First-principles data

Cu2K2STe in No. 38 was studied in DFT (r2SCAN), where its calculated bandgap equals 1.59 eV. FeSc3S6 in No. 148 (spins alternating (0001) planes) was studied in hybrid DFT (HSE06) (remark: doubtful), where its calculated bandgap equals 0.57 eV. Pb2Ge3C in Cm (at 8 GPa) was studied in mTASK, where its calculated bandgap equals 0.00 eV. BaB2O3F2 in No. 157 was studied in M05, where its calculated bandgap equals 10.41 eV. Pt5PbP in P4/mmm was studied in DFT (r2SCAN), where its calculated bandgap equals 0.00 eV. ZnLi2GeS4 in No. 40 was studied in evGW@r2SCAN, where its calculated bandgap equals 4.81 eV. In the lab, ZnLi2GeS4 (β, monoclinic, Pc) shows a band gap of 3.49 eV. SbB3N4 in No. 8 (on the lattice of AlB3N4) was studied in ωB97X, where its calculated bandgap equals 5.31 eV. Na2SnBrI3 in I4mm (at 1.5 GPa) was studied in GLLB-SC, where its calculated bandgap equals 1.11 eV.